Computed values

1. Pd2Ni6N in Fm-3m: DFT (PBEsol) Poisson's ratio from the Hill-averaged bulk and shear moduli 0.367, aggregate compressional wave velocity V_P 5.624 km/s, S-wave velocity of the polycrystalline material 2.576 km/s, elastic Debye temperature θ_D 390.5 K
2. CdAl4P4Se in R3m, neutral antisite Al on the P sublattice (site 1 of 4), 40-atom cell, from the pure elements: r2SCAN+D3(BJ)-ATM (remark: doubtful) defect formation energy 4.00 eV
3. Zn6S5Se in P31m: PBEsol+D3 calculated maximum gap around the Fermi energy 2.195 eV, calculated ε(lowest unoccupied) − ε(highest occupied) 2.195 eV
4. Sc10Sn3Sb3 in P-62m, neutral antisite Sc on the Sn sublattice, 32-atom cell: r2SCAN+SOC electronic density of states near the Fermi level (within about 0.4 eV) 0.894 states/eV per atom